[PBE] TaW(100) in Cmmm, t_film = 11.3 Å: surface energy = 3.44 J/m²